First-principles data

Task: estimate the PBEsol ΔSCF on r2SCAN+rVV10 geometries result for a surface Rh atom (bonded to 9 Rh, and to Al of the adsorbate; level with the adsorbate-free surface's top heavy atom; one of 3 alike) beside the adsorbed product of the step AlMe2* → AlMe* + Me* (earlier: AlMe3 monomer dissociates at its bond to Me) on bare Rh(111) slab (θ = 1.01 nm⁻²) (remark: its lab check passed, but had no case like this; the product may have lower forms).
Answer: Rh 3d5/2 binding energy (referenced to the Fermi level, calibrated to one measured line) 306.83 eV and Rh 3d5/2 chemical shift referenced to the substrate's own Rh 3d5/2 line -0.39 eV